crystal; system; theory; remark; ¹⁷O quadrupolar coupling constant C_Q [MHz]; η (EFG)
amorphous InGaZnO4 of low density (5.24 g/cm³); O atom (bonded to 2 In and 1 Zn at 2.00 to 2.05 Å), defect-free, quenched sample 2; DFT (r2SCAN); "such values missed their lab check; a learned potential made the glass"; 4.60; 0.61